{"formula": "reaction Ru(chd)(CO)3* → Ru(CO)3* + chd* on Ru(0001) precovered with 1.3 chd per nm²", "case": "1.59 nm² cell, chd: 1,3-cyclohexadiene", "xc": "rev-vdW-DF2", "remark": "this method missed its lab check on clean surfaces' barriers; the search may have missed a lower arrangement of the layer", "activation energy from the adsorbed reactant [eV]": 1.28, "E_a,app (from the gas-phase reactant) [eV]": -2.41}
{"formula": "neighbouring C_B + V_N pair in unsupported monolayer h-BN", "xc": "HSE", "remark": "a lower bound, as the guest's own compounds aren't counted; not checked against measurements", "neutral-defect formation energy (boron-rich, C from graphite) [eV]": 7.63, "neutral-defect formation energy (nitrogen-rich, C from graphite) [eV]": 7.63}
{"formula": "palladium at the sigma-3 (110) CSL twist boundary of body-centred cubic Mo", "case": "one segregated atom for every 0.84 nm² of boundary", "xc": "RPBE", "remark": "the same calculation in r2SCAN missed its lab check", "min E_seg vs. substitutional solute in bulk Mo (E_seg < 0: segregation favored) [eV]": -0.42}
{"formula": "acetic acid adsorbed on Si(100)-(2×1), with one OH and one H on each dimer, and every OH on the same side of the row", "case": "coverage 0.85 per nm², reacted: 1 of its O on 1 Si, 1 of its C on 1 Si, inserted into a surface bond, and in the surface 1 Si-Si bond opened", "xc": "ωB97M-V//r2SCAN+rVV10", "remark": "not checked against measurements; other products may be lower", "energy of reactive adsorption from the gas phase, negative for exothermic adsorption [eV]": -1.19}
{"formula": "gas-phase reaction InMe2I → InMeI + Me", "xc": "CCSD(T)//PBE0-D3(BJ)", "remark": "not checked against measurements", "bond dissociation enthalpy (BDE) at 298 K [kJ/mol]": 256.3}
{"formula": "gas-phase reaction HfCp2F2 → HfCp2F + F", "xc": "a collision-limit estimate on ωB97M(2)//PBE0-D3(BJ)", "remark": "not checked against measurements", "upper limit of log10 k∞ (k∞ in s⁻¹) at 200 °C": -49.0, "upper limit of log10 k∞ (k∞ in s⁻¹) at 300 °C": -37.4, "upper limit of log10 k∞ (k∞ in s⁻¹) at 400 °C": -29.3}
{"formula": "single Pt adatom on Pt(111) with the in-plane lattice compressed by 1.5% in both directions", "xc": "r2SCAN+rVV10", "remark": "this method missed its lab check on metal adatoms; the program warned about an electronic state", "adsorption energy relative to the free atom (negative = bound) [eV]": -4.718}
{"formula": "cubic BAs", "sg": "No. 216", "case": "B-site C (C_B), 1×10²⁰ cm⁻³ of defects in the +1 charge state, neglecting phonon-carrier scattering", "xc": "r2SCAN + T-matrix and Boltzmann transport", "remark": "this method missed its lab check on dopants that give free carriers", "relative decrease in lattice thermal conductivity κ_L at 300 K [%]": 53, "additional thermal resistivity at 300 K [m K/kW]": 0.77}
{"formula": "gaseous C4H2", "case": "name: butadiyne", "xc": "B2GP-PLYP-D3(BJ)//ωB97X-D3(BJ)", "remark": "the ion is at best metastable", "electron affinity E(optimized neutral) − E(optimized anion) [eV]": -0.38}
{"formula": "Ta₅₀Si₂₀N₃₀, amorphous phase", "case": "NM calculation, pair cutoffs r_i + r_j + 0.45 Å from covalent radii", "xc": "r²SCAN", "remark": "a learned potential made the glass", "mean Ta-Si coordination number (Si around central Ta)": 2.76, "N_Ta-Ta (mean coordination number)": 9.15}
{"formula": "amorphous InGaZnO₄ with a low mass density of 5.53 g cm⁻³", "case": "Ga atom (neighbours O at 1.85, 1.87, 1.87 and 1.88 Å; nearest metal In at 2.93 Å; 3.9 Å from the defect) at an O vacancy holding two H (charge +1; as two H on metals; the missing O was bonded to 1 Ga and 2 Zn; nearest metals Zn at 1.8 Å, Ga at 2.2 Å, Zn at 2.5 Å, Zn at 3.3 Å and Ga at 3.7 Å)", "xc": "HSE06 on r2SCAN geometries", "remark": "a learned potential made the glass; the structure isn't a minimum in HSE06; this form is never the stable one in HSE06", "integrated s spin density within the atom's PAW sphere [electrons]": -0.001, "spin-up minus spin-down p occupancy of the atom's PAW sphere [electrons]": -0.002, "d contribution to the atomic spin moment inside the PAW sphere [electrons]": 0.002}
{"formula": "*BH₃ + *Cl → *BH₂ + *HCl on Cu(111)", "xc": "harmonic transition-state theory on optB88-vdW//rev-vdW-DF2", "remark": "the same calculation in rev-vdW-DF2 missed its lab check on barriers", "log10 of the forward rate constant in s⁻¹ at 200 °C, per site at unit coverages": -2.7, "log10 of the forward rate constant in s⁻¹ at 300 °C, per site at unit coverages": 0.2, "log10 of the forward rate constant in s⁻¹ at 400 °C, per site at unit coverages": 2.2, "300 °C reverse rate constant per site at unit coverages, log10(k/s⁻¹)": 11.0}
{"formula": "Cl substituting for Si at the tetragonal MoSi₂(110)/Ti-terminated TiN(111) coincidence interface", "case": "solute coverage 1 atom per 0.71 nm², 4:9 coincidence cell, 0.1° rotation, TiN strained 0.9% and 0.6%", "xc": "r²SCAN", "remark": "not checked against measurements; an idealized interface, with no sites tried inside the TiN; the conductor would break within itself first", "segregation energy at the TiN fracture surface relative to substitutional solute in bulk MoSi₂ (negative if favourable) [eV]": -6.54}
{"formula": "TiO₂ (rutile)", "case": "coherent (111) epilayer on IrO₂ substrate, SG Cm, ideal rutile crystal axes (a ≤ b)", "xc": "GGA-PBEsol", "remark": "the same calculation in PBEsol on the r2SCAN+rVV10 structure missed its lab check; its symmetry isn't settled", "optical dielectric constant ε_opt (E ∥ a)": 7.10, "ε_∞ (E ∥ b)": 7.10, "ε_∞ along c": 8.48}
{"formula": "hydroxyl-covered monoclinic HfO₂(-111) with OH densities of 2.3 nm⁻² (terminal) and 2.3 nm⁻² (bridging)", "case": "C atom (bonded to 3 H and Si; one of 3 alike) of intact adsorbed SiMe3(NMe2), surface concentration Γ = 0.76 nm⁻²", "xc": "HSE06 ΔSCF on r2SCAN+rVV10 geometries", "remark": "not checked against measurements", "C 1s binding energy shift vs. C bound to 3 H and Si in gas-phase DMATMS [eV]": -0.14}
{"formula": "wurtzite AlN with 8.33% B on the cation sublattice", "case": "(0001)-oriented film at +1% biaxial strain, single Al₄₄B₄N₄₈ special quasirandom structure, monodomain", "xc": "r2SCAN+rVV10", "remark": "not checked against measurements", "stiffness tensor element c11 [GPa]": 402, "stiffness tensor element c12 [GPa]": 129, "stiffness tensor element c13 [GPa]": 112, "stiffness tensor element c33 [GPa]": 368, "stiffness tensor element c44 [GPa]": 131}
{"formula": "the first transition state in the aqueous cleavage of the Si-N bond of Si(OH)2-NH in the ring Si(OH)2NH(SiH2NH) (a cluster model of silicon nitride) by water", "case": "3 further explicit waters, in pure water, associative path; at this point: Si-O forms", "xc": "ωB97M-V/SMD//B3LYP-D4", "bond order (Wiberg) of the Si–N linkage to the departing fragment": 0.43, "IAO partial charge of the central Si [e]": 1.78, "leaving N atom charge (IAO) [e]": -0.96, "WBI of the forming Si–O bond": 0.19}
{"formula": "TiAl3", "sg": "I4/mmm", "case": "Co on Al's site, the lowest of the inequivalent sites", "xc": "RPBE on r2SCAN geometries", "remark": "not checked against measurements", "solution energy of Co relative to bulk Co and bulk Al [eV]": 0.79}
{"formula": "amorphous Si₃N₄ with 4.3 NH₂ and 4.3 NH per 100 Å² of surface", "case": "reaction [C5H7O2]* + Ru(chd)(CO)3 → [C5H7O2]Ru(chd)(CO)2* + CO (Ru(chd)(CO)3 = tricarbonyl(1,3-cyclohexadiene)ruthenium) at a full inhibitor layer of acetylacetone (enol) (bound by Hacac + NH2* → C5H7O2* + NH3; 3.4 per nm²), 1.16 nm² surface unit cell", "xc": "ωB97M-V//r2SCAN+rVV10", "remark": "not checked against measurements; its edge-sharing tetrahedra may be unusually reactive; one patch of a glass that a learned potential made; the slab has a lower form", "ΔE_rxn (separated reactants → adsorbed products) [eV]": 0.45, "reaction energy including product desorption, relative to the separated reactants [eV]": 0.62}
{"formula": "dipolar dissociation (DD) channel e⁻ + Sn(O)H → H⁻ + [SnO]⁺ + e⁻ (gas phase)", "xc": "B2GP-PLYP-D3(BJ)//ωB97X-D3(BJ)", "remark": "not checked against measurements", "thermochemical reaction threshold ΔE(0 K) [eV]": 9.63}
{"formula": "dissociative electron attachment to gas-phase RuCl(NH₂) yielding Cl⁻ and Ru(NH₂)", "xc": "PBE0-D3(BJ)//ωB97X-D3(BJ)", "remark": "not checked against measurements", "thermochemical reaction threshold ΔE(0 K) [eV]": 0.61}
{"formula": "4H-SiC", "case": "Si-site Y (Y_Si), 4H polytype, quasicubic silicon site, -1 charge state, defect density 1 × 10²⁰ cm⁻³, without phonon-electron scattering, orientational average", "xc": "r2SCAN + T-matrix and Boltzmann transport", "remark": "this method missed its lab check on dopants that give free carriers; the defect's scattering is probably a little low", "phonon thermal conductivity at 200 K [W/(m K)]": 239, "phonon thermal conductivity at 400 K [W/(m K)]": 121, "phonon thermal conductivity at 600 K [W/(m K)]": 85.2}
{"formula": "gaseous AlI3", "case": "name: aluminium triiodide", "xc": "ωB97M-V without VV10//ωB97X-D3(BJ)", "remark": "not checked against measurements", "static electronic polarizability (α_xx + α_yy + α_zz)/3 [Å³]": 19.4}
{"formula": "the reaction TaH3(Cp)* → TaH3* + (Cp)* on Si-terminated TaSi2(10-12)", "xc": "RPBE//rev-vdW-DF2", "remark": "this method puts whole depositions too far uphill; the surface itself rearranges", "energy of reaction with all species adsorbed separately [eV]": 1.49}